Calculations on the hydrogen–oxygen complex (H(i)–O(i)) in alpha-quartz SiO2 (charge -1, atom: Si with 5 O at 1.67 to 1.75 Å, 1.4 Å from the defect) with r2SCAN ΔSCF (remark: such values missed their lab check; the frozen core may make Si's shifts 10 to 20% too large) yield a Si 2p XPS chemical shift relative to the defect-free host of -1.77 eV, an initial-state component of the silicon 2p XPS chemical shift, referenced to the defect-free host of -1.60 eV and a final-state relaxation contribution to the Si 2p BE shift from the perfect-lattice value of -0.17 eV.
With transition-state theory on ωB97M-V//r2SCAN+rVV10, we obtain for the reaction N-H* + Si2Cl6 → N-SiCl3* + SiHCl3 on a-Si3N4 surface bearing 4.3 NH2 groups and 4.3 NH groups per nm² (10 Pa gas pressure, 1.16 nm² cell) (remark: r2SCAN+rVV10 missed its lab check on sticking probabilities; a higher saddle may lie on the way; includes a surface proton's move; its edge-sharing tetrahedra may be unusually reactive; one patch of a glass that a learned potential made; the slab has a lower form; with estimated vibrations) a log10 of the surface reaction rate constant relative to the adsorbed state, k in s⁻¹, T = 250 °C of 5.4.
Calculations on F on O's site in amorphous In-Ga-Zn oxide (In:Ga:Zn = 1:4:1) (at an O site originally bonded to Ga at 1.82 Å, Zn at 1.96 Å, In at 2.08 Å, Fermi level at the conduction band minimum, against ½F2 and ½O2) with HSE (remark: a learned potential made the glass; not checked against measurements; one site in one model) yield an E_f (q = +1) of -0.41 eV and an E_f (q = -1) of 0.28 eV.
With HSE06//r2SCAN+rVV10, we obtain for the hydroxylated monoclinic ZrO2(-111) surface bearing 4.5 bridging OH/nm², after 1.5 OH/nm² were substituted by Cl (1.33 nm² surface cell) an E_v of the slab's upper half relative to E_vac of -7.65 eV and a lowest unoccupied eigenvalue of the upper half of the slab, aligned to the vacuum level of -2.31 eV.